Calculated properties

Pd2In3 (space group P-3m1, #164), point defect Y(Pd), 1 out of 18; mBEEF; density of states N(E) averaged over approximately E_F ± 0.4 eV: 0.295 states/eV per atom
Y4SbAsSe2 (space group P2/m), W substituting for Sb, 1 in 4; MS0; density of states N(E) averaged over approximately E_F ± 0.4 eV: 0.451 states/eV per atom
Ta3Al (space group Pm-3n, #223), point defect Zr(Ta), 1 out of 24; r²SCAN+rVV10; density of states N(E) averaged over approximately E_F ± 0.4 eV: 1.119 states/eV per atom
Rh2CuAl8 (space group C2/m), Ge substituting for Al (13-fold site), 1 in 24; OFR2; density of states N(E) averaged over approximately E_F ± 0.4 eV: 0.272 states/eV per atom
manganese (space group I-43m, #217), point defect Ga(Mn) (site 4 of 4), 1 out of 29; PBEsol (remark: doubtful: the cells may be in different spin or electronic states, so their differences needn't come from the stated change); density of states N(E) averaged over approximately E_F ± 0.4 eV: 1.226 states/eV per atom; spin polarization ratio near the Fermi energy: 2.44 %; total spin magnetic moment of the cell: 2.194 Bohr magnetons; largest local magnetic moment (spin contribution): 2.166 Bohr magnetons
MgTi2Rh3 (space group P4/mmm, #123), point defect B(i)⁰, 24-site supercell; optB86b-vdW; density of states N(E) averaged over approximately E_F ± 0.4 eV: 0.640 states/eV per atom
RhNi2Zn3 (space group P4/mmm, #123); r2SCAN; density of states N(E) averaged over approximately E_F ± 0.4 eV: 0.382 states/eV per atom
YTi3O6 (space group R3, #146); PBEsol; density of states N(E) averaged over approximately E_F ± 0.4 eV: 0.583 states/eV per atom; polycrystalline shear modulus in the Voigt-Reuss-Hill approximation: 67.42 GPa; Hill-averaged Young's modulus: 181.8 GPa; max. Γ phonon freq. (computed cell): 569.9 1/cm; alloy formation enthalpy from the R-3c parent compounds Ti2O3 and Y2O3: 73.69 meV per atom; Poisson's ratio (Hill): 0.348
GaAl5 (space group P-3m1, #164), point defect In(Ga), 1 out of 4; PBEsol+D3(BJ); density of states N(E) averaged over approximately E_F ± 0.4 eV: 0.411 states/eV per atom
Zr3Ta4C7 (space group C2/m, #12), point defect Hf(Zr) (site 1 of 2), 1 out of 9; vdW-DF3-opt2; density of states N(E) averaged over approximately E_F ± 0.4 eV: 0.274 states/eV per atom
Hf4InTe8 (space group R-3m), neutral In interstitial, 26-atom cell; r2SCAN; density of states N(E) averaged over approximately E_F ± 0.4 eV: 0.396 states/eV per atom
MnFe5Co2Ni2 (space group P4mm, #99), point defect Ir(Co) (next to 4 Co and 8 Fe), 25% Ir doping; r²SCAN-L; density of states N(E) averaged over approximately E_F ± 0.4 eV: 1.077 states/eV per atom; spin polarization ratio near the Fermi energy: -12.58 %; total spin magnetic moment of the cell: 28.49 Bohr magnetons; largest local magnetic moment (spin contribution): 2.576 Bohr magnetons
Mg3Y3PdCuAl (space group P3, #143), point defect Pd(Y)⁰, 27-site supercell; HSE06; density of states N(E) averaged over approximately E_F ± 0.4 eV: 0.561 states/eV per atom
NbWSe3Te (space group P3m1, #156); optB88-vdW; density of states N(E) averaged over approximately E_F ± 0.4 eV: 0.520 states/eV per atom
RhAl5 (space group I4/mcm), Ag substituting for Rh, 12.5% Ag; HISS; density of states N(E) averaged over approximately E_F ± 0.4 eV: 0.196 states/eV per atom
ZrSn3S7Te (space group P3m1, #156), point defect Te(Sn)⁰ (site 3 of 3), 36-site supercell; r²SCAN+D3(BJ); density of states N(E) averaged over approximately E_F ± 0.4 eV: 0.179 states/eV per atom
Sc3Ir2Cu (space group P4/mmm); HSE06; density of states N(E) averaged over approximately E_F ± 0.4 eV: 0.350 states/eV per atom
Ni2AuCu (space group P4mm, #99), point defect Pd(Ni) (12-fold site), 1 out of 16; PBEsol; density of states N(E) averaged over approximately E_F ± 0.4 eV: 1.071 states/eV per atom; spin polarization ratio near the Fermi energy: -46.06 %; total spin magnetic moment of the cell: 7.059 Bohr magnetons; largest local magnetic moment (spin contribution): 0.526 Bohr magnetons
Rh2Pd7 (space group P-31m, #162), point defect Pd(Rh)⁰, 27-site supercell; PBEsol; density of states N(E) averaged over approximately E_F ± 0.4 eV: 1.713 states/eV per atom
Mg4IrRhSn2 (space group P-6m2, #187), point defect Co(Rh), 1 out of 4; OFR2; density of states N(E) averaged over approximately E_F ± 0.4 eV: 0.424 states/eV per atom
SrRh2SiGe (space group I4mm, #107), point defect v(Rh)⁰, 25-site supercell; LDA; density of states N(E) averaged over approximately E_F ± 0.4 eV: 0.377 states/eV per atom
Sr2Au4Ge3As (space group C222, #21), point defect Ga(Ge) (4-fold site), 1 out of 9; r²SCAN+rVV10+SOC; density of states N(E) averaged over approximately E_F ± 0.4 eV: 0.364 states/eV per atom
In5Sn2Bi5 (space group C2/m, #12); WC; density of states N(E) averaged over approximately E_F ± 0.4 eV: 0.501 states/eV per atom
Sb3Se4 (space group R-3m); HSE06+D3(BJ); density of states N(E) averaged over approximately E_F ± 0.4 eV: 0.340 states/eV per atom
NbWSi3C5 (space group P3m1, #156), point defect v(Nb)⁰, 40-site supercell; r2SCAN; density of states N(E) averaged over approximately E_F ± 0.4 eV: 0.228 states/eV per atom
NbMn4P2 (space group P42/mnm), (001) surface, 3.6 Å film; r2SCAN; density of states N(E) averaged over approximately E_F ± 0.4 eV: 1.121 states/eV per atom
anti-NiAs-type niobium nitride, point defect W(Nb), 1 out of 18; OFR2; density of states N(E) averaged over approximately E_F ± 0.4 eV: 0.175 states/eV per atom
Zr3TiAs4 (space group P3m1); vdW-DF-cx; density of states N(E) averaged over approximately E_F ± 0.4 eV: 0.415 states/eV per atom
Ti2Zr2Se7Te (space group Pm, #6); HSE06; density of states N(E) averaged over approximately E_F ± 0.4 eV: 0.127 states/eV per atom
FeCo3Ni3 (space group P63/m), neutral Co vacancy, 28-atom cell; PBEsol; density of states N(E) averaged over approximately E_F ± 0.4 eV: 0.909 states/eV per atom; spin polarization ratio near the Fermi energy: -47.19 %; total spin magnetic moment of the cell: 35.77 Bohr magnetons; largest local magnetic moment (spin contribution): 2.718 Bohr magnetons
Pt6PdSn (space group P4/mmm, #123), point defect Sn(Pd)⁰, 32-site supercell; r²SCAN+D3(BJ)+SOC; density of states N(E) averaged over approximately E_F ± 0.4 eV: 0.839 states/eV per atom
YAgIn5 (space group P4/mmm, #123), point defect Al(In) (12-fold site), 3.33% Al doping; r2SCAN; density of states N(E) averaged over approximately E_F ± 0.4 eV: 0.383 states/eV per atom